Computed values

Formula; Method; Remark; Result
F-43m BeTe(100) covered by P-4m2 Ga2AsP(001) [zincblende (100)], lattice match 2; HSE06; not checked against measurements; "VBO (Ga2AsP − BeTe) -0.34 eV; CBO (Ga2AsP − BeTe) -0.96 eV"
Pnma Ni2Si(100)/Aea2 Si2CN4(100); r2SCAN+rVV10; this method failed a lab check: work of separation; separation work 1.67 J/m^2
I-42d AgAlS2(103) covered by I-42d AgInS2(103); r2SCAN+rVV10 with HSE06 band edges; not checked against measurements; "VBO (AgInS2 − AgAlS2) 0.38 eV; CBO (AgInS2 − AgAlS2) -1.35 eV"
Fd-3m TiW(100) [bcc (100)]/P4_2/mnm SnO2(100); r2SCAN+rVV10; -; "shortest distance across the interface 1.89 Å; interface dipole potential -1.91 eV"